{"formula": "CH2OH adsorbed on Ir(111) precovered with 1.9 hfac per nm²", "case": "1.61 nm² cell, hfac: hexafluoroacetylacetonate", "xc": "optB88-vdW//rev-vdW-DF2", "remark": "the same calculation in rev-vdW-DF2 missed its lab check on clean surfaces; the clean surface's cell may differ in width", "change in adsorption energy from the clean surface (positive if weaker) [eV]": -0.01}
{"formula": "AlCl3 adsorbed on Al-terminated θ-CuAl2(001) precovered with 1.1 iPr-amd per nm²", "case": "1.83 nm² cell, iPr-amd: N,N'-diisopropylacetamidinate", "xc": "rev-vdW-DF2", "remark": "this method missed its lab check on clean surfaces; the clean surface's cell may differ in width", "change in adsorption energy from the clean surface (positive if weaker) [eV]": -0.19}
{"formula": "HCOO adsorbed on Ru(10-15) precovered with 1.8 acac per nm²", "case": "1.69 nm² cell, acac: acetylacetonate", "xc": "r2SCAN+rVV10//rev-vdW-DF2", "remark": "the same calculation in rev-vdW-DF2 missed its lab check on clean surfaces; the clean surface's cell may differ in width", "change in adsorption energy from the clean surface (positive if weaker) [eV]": -0.18}
{"formula": "N2 adsorbed on Rh(111) precovered with 1.3 hfac per nm²", "case": "1.57 nm² cell, hfac: hexafluoroacetylacetonate", "xc": "r2SCAN+rVV10//rev-vdW-DF2", "remark": "the same calculation in rev-vdW-DF2 missed its lab check on clean surfaces; the slab's lower magnetic state isn't used; the clean surface's cell may differ in width", "change in adsorption energy from the clean surface (positive if weaker) [eV]": -0.07}
{"formula": "CH2CH2OH on Cp-precovered Mo(110) (2.3 Cp/nm²)", "case": "lateral cell area: 1.75 nm²", "xc": "optB88-vdW//rev-vdW-DF2", "remark": "the same calculation in rev-vdW-DF2 missed its lab check on clean surfaces; the clean surface was searched harder than the layer; the clean surface's cell may differ in width", "change in adsorption energy from the clean surface (positive if weaker) [eV]": 0.32}